Computed values

compound & functional & remark & result \\
\hline
V2O5 (001) grown on PbF2 (111) & r2SCAN+rVV10 with HSE06 band edges & - & valence band offset E_v(V2O5) − E_v(PbF2) -1.79 eV; conduction band offset E_c(V2O5) − E_c(PbF2) -4.39 eV \\
Pnma NdScO3(100) on F-43m GaAs(110) & r2SCAN+rVV10 with HSE06 band edges & 4f levels left out & valence band offset E_v(NdScO3) − E_v(GaAs) -3.08 eV; conduction band offset E_c(NdScO3) − E_c(GaAs) 1.74 eV \\
BaS3 (101) grown on Ge (111) & r2SCAN+rVV10 with HSE06 band edges & - & valence band offset E_v(BaS3) − E_v(Ge) -0.788 eV; conduction band offset E_c(BaS3) − E_c(Ge) 0.993 eV \\
BaSiO3 (001) grown on LaCuO2 (11-20) & r2SCAN+rVV10 with HSE06 band edges & - & valence band offset E_v(BaSiO3) − E_v(LaCuO2) -2.02 eV; conduction band offset E_c(BaSiO3) − E_c(LaCuO2) 0.628 eV \\